According to r²SCAN, the (001) surface of RbB2PO6 [I-42d] has an ionization energy of 6.98 eV.
At the r²SCAN level, the (2 0 -1) monoclinic Y3Cu3O8 surface [No. 4] shows an ionization energy of 5.32 eV.